orthorhombic HfMo3N4 in Cmmm, no. 65 by PBEsol -> density of states within about 0.2 eV of the Fermi energy 0.676 states/eV per atom
monoclinic PdTi3Ge2Si2 in Pm, no. 6 by PBE -> E_f -0.37 eV atom⁻¹